Calculated properties

Task: estimate the r2SCAN+rVV10 result for an m-Hf0.5Zr0.5O2 (-111) slab in vacuum (P21/c, 6 cation layers) (Hf and Zr in alternate planes, bare, doped with 1 Sr for Hf and 1 O vacancy per 44 Å² cell, dopants in the second cation layer) (remark: not checked against measurements; includes a move of the O vacancy to the surface).
Answer: doping reaction energy (reactant: rock-salt SrO, by-product: monoclinic HfO2) 0.878 eV per Sr and vacuum-level offset of the doped film minus that of the undoped film (dopant-side face relative to the opposite face) -0.62 eV